{"formula": "NF3 adsorbed on amorphous HfO2 (F: 6.7 nm⁻²)", "case": "coverage 0.84 per nm², reacted: split into NO (with O from the surface, unbound) and 3 × F (on Hf), 3 F-N bonds opened", "xc": "HSE06-D3//r2SCAN+rVV10", "remark": "not checked against measurements; one small patch, and a learned potential made the glass; the surface is metastable, as it has a lower form; other products may be lower", "reactive adsorption energy from the gas (negative if exothermic) [eV]": -4.67}